Calculated properties

crystal, case, theory, remark, energy barrier for the surface reaction from the adsorbed initial state [eV]
surface reaction BHN(C(CH3)(NCH3))(CH3)(ads) → Me-amd(ads) + BH(ads) on Rh(111), "Me-amd: N,N'-dimethylacetamidinate", optB88-vdW//rev-vdW-DF2, "the same calculation in rev-vdW-DF2 missed its lab check; only an estimate, as no saddle converged", 0.68